According to DFT (r2SCAN), Ba2SrCaS4 (P2/m) has a V/N of 29.1 Å^3/atom.
According to DFT (PBEsol), NbWRu2Co2 (Imm2) has a V/N of 13.4 Å^3/atom.
At the SevenNet-l3i5 (machine-learned potential) level, FePdNi (Amm2) shows a V/N of 12.6 Å^3/atom.
At the EAM (force field) level, Ta3Mo5 (Imm2) shows a V/N of 16.4 Å^3/atom.